Computed values

We ran vdW-DF-C09 on the neutral ruthenium vacancy (V_Ru) (next to 6 Hf and 6 Ru) in HfWRuC (P-6m2) (32-atom cell, from the pure elements) (remark: doubtful: it includes the strain energy of another functional's geometry) and found that its E_form is 2.45 eV.
When ScInTe3 (Cmc21) is calculated with rVV10, the softest optical mode frequency at q = 0 (negative if unstable) is 30.97 cm-1.
We ran HSEsol on Sc2Te3(010) (C2/m) (12.2 Å film) and found that its CBM depth below vacuum is 4.12 eV.
We ran HSE06 on SrCa2Zn2Si2(11-20) (R-3m) (8.3 Å film) (remark: doubtful: it includes the strain energy of another functional's geometry) and found that its γ_surf is 0.91 J m-2.
We ran PBEsol+DMFT on MnFe5PdNi3 (P4mm) and found that its largest lasting magnetic moment of any d shell in the paramagnetic regime is 3.160 Bohr magnetons and its largest instantaneous d-shell magnetic moment is 3.441 Bohr magnetons.
We ran HSE06 on bismuth substituting for silicon (Bi_Si) in β-Mg2Si (1 in 16) and found that its calculated largest eigenvalue gap in the neighborhood of the Fermi level is 0.395 eV and its calculated HOMO-LUMO gap is 0.000 eV. Measurements on undoped Mg2Si (anti-fluorite, Fm-3m) find a band gap of 0.78 eV.
We ran HSE06 on yttrium substituting for strontium (Y_Sr) in Sr2PtNSb (P4/mmm) (1 in 12) and found that its density of states within about 0.4 eV of the Fermi energy is 0.241 states/eV per atom.
When a neutral F vacancy in Hg2NbF6 (P-31m) (27-atom cell, from the pure elements) is calculated with r2SCAN+SOC (remark: doubtful: it includes the strain energy of another functional's geometry), the E_form is 2.73 eV.